First-principles data

With r2SCAN meta-GGA, we obtain for an In atom (bonded to 6 O; 2.49 Å from the defect) at interstitial H (charge -1; as H on metal; nearest metals Ga at 1.6 Å, In at 2.5 Å, In at 2.8 Å, In at 3.1 Å and Ga at 3.2 Å) in a-InGaZnO4 (remark: such values missed their lab check, which had only other elements; a learned potential made the glass; usually not the lowest form at this charge) an indium-115 quadrupolar coupling C_Q of -208 MHz and an EFG asymmetry parameter η of 0.48.